Formula & Space group & Theory & Calculated smallest direct gap [eV] & Calculated SOC-corrected band gap [eV] \\
\hline
cadmium metaphosphate & C2/c & HSE & 6.14 & 6.14 \\